ordered PdSn0.5Ge0.5 (100) (No. 31), t_film = 3.6 Å by LDA → work function 4.65 eV
sodium bismuth sulfide (11-20) (No. 166), t_film = 8.1 Å by HSE06@PBE → ionization potential 5.23 eV
KNaSbNbO6 (No. 216) by r²SCAN (remark: doubtful: it includes the strain energy of another functional's geometry) → formation energy -2.26 eV per atom
Bi3SbS2Te2Se2 (No. 8) by optB88-vdW (remark: doubtful: it includes the strain energy of another functional's geometry) → energy of mixing from Bi3SbS2Te4 and Bi3SbS2Se4 in the Cm structure -11.61 meV/atom
PtNiSn2 (010) (No. 58), t_film = 3.5 Å by GGA-PBE → work function 4.42 eV
B2 IrAl (Pm-3m) by LDA → lattice constant a 2.978 Å, density 13.78 g/cm³, mean distance to the nearest neighbour 2.579 Å, shortest distance between two atoms 2.579 Å [lab value: a = 2.985 Å (B2), density 13.709 g/cm³ (X-ray)]
Ga2NP (No. 156), neutral vacancy on the nitrogen sublattice (site 1 of 3), cell size N_atoms = 36 by PBE+D3 (remark: doubtful) → net spin moment of the cell 0.128 μB, largest spin moment on one atom 0.009 μB
In2PAs (R3m), (11-20) surface, 8.6 Å film by LDA → ionization potential 5.19 eV